First-principles data

[ωB97M-V//ωB97X-D3(BJ)] the gas-phase ion-pair formation e⁻ + PhSH → C6H5S⁺ (SMILES [S]c1ccccc1) + H⁻ + e⁻, parent molecule: benzenethiol (remark: not checked against measurements; a ground state's spin is unsure): thermodynamic energy threshold E_thr at 0 K = 11.02 eV